Computed values

[r2SCAN meta-GGA] In2Sn2BiSb in P-4m2: density of states N(E) averaged over approximately EF ± 0.4 eV = 0.459 states/eV per atom
[r2SCAN meta-GGA] Zr3TiV2C6 in P3m1, on the lattice of Ta3TiV2C6: density of states N(E) averaged over approximately EF ± 0.4 eV = 0.300 states/eV per atom
[r²SCAN-L] NbNiRhAl₃ in I4/mmm, No. 139: density of states N(E) averaged over approximately EF ± 0.4 eV = 0.520 states/eV per atom, ΔE_mix vs. P4/mmm NbNi₂Al₃ and P4/mmm NbRh₂Al₃ = 33.09 meV atom⁻¹
[BLYP] HfZr₄Cu in P4/mmm, No. 123: density of states N(E) averaged over approximately EF ± 0.4 eV = 1.169 states/eV per atom
[OFR2] BaSrMg₄Ag₆ in P6/mmm, No. 191, +1.5% (101̄0) biaxial strain: density of states N(E) averaged over approximately EF ± 0.4 eV = 0.469 states/eV per atom
[r2SCAN meta-GGA] Ta₂Nb₃W in Cm, No. 8: density of states N(E) averaged over approximately EF ± 0.4 eV = 1.139 states/eV per atom, highest Gamma-point phonon wavenumber of the calculated cell = 211.0 cm⁻¹, ΔE_mix vs. C2/m Ta₅W and C2/m Nb₅W = 9.563 meV atom⁻¹
[DFT-LDA] rock-salt SnAs in Fm-3m: density of states N(E) averaged over approximately EF ± 0.4 eV = 0.342 states/eV per atom
[HISS] Nb₃Mo₂Co in P4/mmm, No. 123: density of states N(E) averaged over approximately EF ± 0.4 eV = 0.520 states/eV per atom
[optPBE-vdW] TiSn₂ in I4/mcm, No. 140: density of states N(E) averaged over approximately EF ± 0.4 eV = 0.767 states/eV per atom
[HSE06 hybrid DFT] Ti6IrSb in Pm-3: density of states N(E) averaged over approximately EF ± 0.4 eV = 0.638 states/eV per atom, Voigt–Reuss–Hill shear modulus = 56.90 GPa, isotropic Young's modulus in the Voigt–Reuss–Hill (VRH) scheme = 152.2 GPa, highest Gamma-point phonon wavenumber of the calculated cell = 352.3 cm⁻¹, ΔE_mix vs. Pm3̄n Ti₃Ir and Pm3̄n Ti₃Sb = -23.75 meV atom⁻¹, Hill-averaged Poisson ratio = 0.338
[HSE06 hybrid DFT] SrAuCuSi₂ in F222, No. 22: density of states N(E) averaged over approximately EF ± 0.4 eV = 0.264 states/eV per atom
[r2SCAN meta-GGA] Ba₂Sr₂InGa₃Al₄ in I4mm, No. 107, applied [110]–[001] shear of +3%: density of states N(E) averaged over approximately EF ± 0.4 eV = 0.290 states/eV per atom, strain energy = 2.000 meV atom⁻¹, stress in shear = 0.776 GPa
[BEEF-vdW] Ga₂BiSbS₄ in P2, No. 3: density of states N(E) averaged over approximately EF ± 0.4 eV = 0.132 states/eV per atom
[r²SCAN+rVV10] Zr₂Co₃Al in R3̄m, No. 166: density of states N(E) averaged over approximately EF ± 0.4 eV = 0.941 states/eV per atom
[r2SCAN meta-GGA] Zr₆ScGa₂N₃ in C2/m, No. 12: density of states N(E) averaged over approximately EF ± 0.4 eV = 0.719 states/eV per atom
[DFT-LDA] Ge₂STe₂Se in Cm, No. 8: density of states N(E) averaged over approximately EF ± 0.4 eV = 0.409 states/eV per atom
[r²SCAN+D3(BJ)] ZrReSn₂S₈ in C2/m, No. 12: density of states N(E) averaged over approximately EF ± 0.4 eV = 0.468 states/eV per atom
[HSE06 hybrid DFT] Ti3AsN2 in P63/mmc: density of states N(E) averaged over approximately EF ± 0.4 eV = 0.426 states/eV per atom
[DFT (PBEsol)] L12 titanium trialuminide: density of states N(E) averaged over approximately EF ± 0.4 eV = 0.567 states/eV per atom, Voigt–Reuss–Hill shear modulus = 73.86 GPa, isotropic Young's modulus in the Voigt–Reuss–Hill (VRH) scheme = 181.6 GPa, C11 = 195.7 GPa, C12 = 69.99 GPa, C44 = 82.26 GPa; vs experiment: TiAl3 (tI8, I4/mmm): shear modulus 93 GPa (polycrystal, average of single-crystal constants); TiAl3 (I4/mmm): Young's modulus 215 GPa
[rSCAN] Nb₂CuAg₃ in P6̄m2, No. 187: density of states N(E) averaged over approximately EF ± 0.4 eV = 0.368 states/eV per atom
[r2SCAN meta-GGA] MnW₅Si₂ in P4̄m2, No. 115: density of states N(E) averaged over approximately EF ± 0.4 eV = 0.519 states/eV per atom, Voigt–Reuss–Hill shear modulus = 146.2 GPa, isotropic Young's modulus in the Voigt–Reuss–Hill (VRH) scheme = 375.7 GPa, highest Gamma-point phonon wavenumber of the calculated cell = 373.4 cm⁻¹, Hill-averaged Poisson ratio = 0.285, speed of sound (longitudinal, polycrystalline) = 5.688 km/s
[HSE06 hybrid DFT] Ga₂AlN₂P in P3m1, No. 156: density of states N(E) averaged over approximately EF ± 0.4 eV = 0.036 states/eV per atom
[rev-vdW-DF2] TiIrPt2 in P4/mmm: density of states N(E) averaged over approximately EF ± 0.4 eV = 0.511 states/eV per atom
[r²SCAN+SOC] Ca2IrInN in P4/mmm: density of states N(E) averaged over approximately EF ± 0.4 eV = 0.451 states/eV per atom
[HISS+SOC] La₃Y₃Zn₃AlGa₂ in Imm2, No. 44: density of states N(E) averaged over approximately EF ± 0.4 eV = 0.535 states/eV per atom
[AM05] MgCuZnCdSe₄ in I4̄, No. 82: density of states N(E) averaged over approximately EF ± 0.4 eV = 0.595 states/eV per atom
[rSCAN] HgPd2Cu3 in P-3m1: density of states N(E) averaged over approximately EF ± 0.4 eV = 0.325 states/eV per atom
[HSEsol] Ag₂CdPbO₄ in I4̄2m, No. 121: density of states N(E) averaged over approximately EF ± 0.4 eV = 0.246 states/eV per atom
[HSE06 hybrid DFT] CuGeSb in P2₁3, No. 198: density of states N(E) averaged over approximately EF ± 0.4 eV = 0.408 states/eV per atom
[HISS] NbTi5C6 in P-3m1, +3% uniaxial strain along [0001]: density of states N(E) averaged over approximately EF ± 0.4 eV = 0.142 states/eV per atom, strain energy = 15.60 meV atom⁻¹, tension-positive uniaxial stress = 16.40 GPa
[DFT (PBEsol)] RuGe₂ in I4/mcm, No. 140: density of states N(E) averaged over approximately EF ± 0.4 eV = 0.533 states/eV per atom, Voigt–Reuss–Hill shear modulus = 82.04 GPa, isotropic Young's modulus in the Voigt–Reuss–Hill (VRH) scheme = 212.4 GPa, C11 = 292.5 GPa, C12 = 113.4 GPa, C13 = 108.2 GPa
[HSE06 hybrid DFT] Sc₆As₃TeSe₂ in C2/m, No. 12: density of states N(E) averaged over approximately EF ± 0.4 eV = 0.349 states/eV per atom, highest Gamma-point phonon wavenumber of the calculated cell = 282.2 cm⁻¹